Calculated properties

[GGA-PBE] SnGe4STe4 [#8], Br substituting for Te (site 4 of 4), 1 in 12: calculated widest gap near the Fermi level = 0.655 eV, calculated gap between filled and empty levels = 0.000 eV
[GGA-PBE] IrSbTe [#29], (100) surface plane, 6.4 Å film: calculated smallest direct gap = 0.554 eV
[LDA] Li3SbO4 [#139], (100) surface plane, 10.4 Å film (remark: doubtful: it includes the strain energy of another functional's geometry): surface energy = 0.9 J/m²
[GGA-PBEsol] PtGe2 [Pnnm], (010) surface, 6.2 Å film: surface energy = 1.2 J/m²
[GGA-PBE] Tl [#194], (0001) surface plane, 8.3 Å film: mean distance to the nearest neighbour = 3.481 Å, distance between the film's outermost nuclei = 5.569 Å, shortest distance between two atoms = 3.481 Å
[GGA-PBE] Fe [I4/mmm], neutral Fe vacancy, 32-atom cell: mean outward shift of the defect site's first shell of neighbours = -0.019 Å, largest shift of a host atom = 0.036 Å
[r²SCAN] BaTaO3 [#221], Nb substituting for Ta, 12.5% Nb (remark: doubtful): density of states within about 0.4 eV of the Fermi level = 0.256 states/eV per atom
[PET-OMat-S (machine-learned potential)] HfZrTi2Si8 [Cm], Sb substituting for Si (site 5 of 6), 1 in 16: substitution energy = 1.6 eV